DFT results

Sb (space group Im-3m)
functional: r²SCAN+SOC
density of states N(E) averaged over approximately EF ± 0.2 eV: 0.596 states/eV per atom
average Fermi velocity: 14.50 10⁵ m/s

RhCo₇ (space group Fm3̄m)
functional: WC
net magnetization: 1.55 μB/atom

LaZr2Al (space group Cmcm)
functional: DFT (PBEsol)
calculated electronic band gap: 0.00 eV

cubic perovskite BaNbO₃ (space group Pm3̄m), +1% isotropic strain within the (111) plane
functional: DFT-LDA
density of states N(E) averaged over approximately EF ± 0.2 eV: 0.238 states/eV per atom
E(ε) − E(0): 2.504 meV per atom
mean biaxial stress (tension positive): 3.203 GPa

Ti₂Ni₂Au (space group P4/mbm)
functional: SevenNet-l3i5 (machine-learned potential)
elastic stiffness c44: 50.42 GPa
ν (Hill average): 0.371
aggregate compressional wave velocity VP: 4.874 km/s
speed of sound (shear waves, polycrystal): 2.207 km/s
Debye temperature ΘD from the average sound velocity: 304.6 K

MgIn₂S₃ (space group P3̄m1)
functional: TM
ΔHf: -0.78 eV atom⁻¹

Ga3AlTeSe3 (space group P3m1), at 1 GPa
functional: HSE06+D3
calculated electronic band gap: 1.43 eV

SiH₂Br₂ (space group C2/c)
functional: r²SCANh
calculated electronic band gap: 6.03 eV

stannite Cu₂ZnSiTe₄ (space group I4̄2m), +1.5% isotropic strain within the (110) plane
functional: HSE06 hybrid DFT
volume per atom: 27.5 A^3/atom

NaInHfF₆ (space group P312), (101̄0) biaxial strain, ε∥ = +3%, ε⊥ = 0
functional: DFT (PBEsol)
hole effective mass mh* harmonically averaged over directions: 1.594 m_e
E(ε) − E(0): 2.742 meV per atom
mean biaxial stress (tension positive): 1.247 GPa

Cu₄ZnSn (space group P1̄)
functional: PET-OMat-S (machine-learned potential)
volume per atom: 14.1 A^3/atom

Ba2AgHg4Sb3 (space group P-4m2)
functional: PET-OMat-S (machine-learned potential)
remark: doubtful: it relaxed to a cell whose proportions differ from the given one's by over 8%
ΔHf: -0.37 eV atom⁻¹

Cd₄Cu₂S₅O (space group C2/m)
functional: HSE06 hybrid DFT
density of states N(E) averaged over approximately EF ± 0.4 eV: 0.118 states/eV per atom

MgGe₃S₂Se₂ (space group R3̄m)
functional: DFT (PBEsol)
hole effective mass mh* harmonically averaged over directions: 0.222 m_e

strontium aluminum niobate (space group Fm3̄m), -1.5% isotropic strain within the (001) plane
functional: HSE06+BSE
Eb (lowest direct exciton): 0.633 eV
refractive index n at 589 nm with electron-hole interaction: 2.183

Nb3Mn8Zn (space group P3m1)
functional: PET-OMat-S (machine-learned potential)
elastic stiffness c44: 62.77 GPa
ν (Hill average): 0.352
aggregate compressional wave velocity VP: 5.700 km/s
speed of sound (shear waves, polycrystal): 2.722 km/s
Debye temperature ΘD from the average sound velocity: 388.6 K

BaAu2Pb2 (space group P21/m)
functional: r2SCAN meta-GGA
calculated electronic band gap: 0.00 eV

CsBe₄Bi₃ (space group P4/mmm)
functional: r2SCAN meta-GGA
ΔHf: 0.21 eV atom⁻¹

zinc-blende BeSe (space group F-43m), -1% biaxial strain in the (111) plane
functional: DFT-LDA
hole effective mass mh* harmonically averaged over directions: 0.345 m_e

ordered Ba₀.₇₅Sr₀.₂₅Po (space group Pm3̄m)
functional: vdW-DF-C09
calculated smallest direct gap: 1.852 eV

vanadium ditelluride (space group R3m), 1.5 GPa
functional: LDA (VWN)
average Fermi velocity: 2.120 10⁵ m/s

BeSnPAs (space group Cc)
functional: HSE06 hybrid DFT
ΔHf: -0.28 eV atom⁻¹

scandium oxybromide (space group C2/m)
functional: DFT-LDA
remark: doubtful
hole effective mass mh* harmonically averaged over directions: 1.240 m_e

Cs₄SnPb₃Br₁₂ (space group I4/m)
functional: DFT (PBEsol)
ΔHf: -1.40 eV atom⁻¹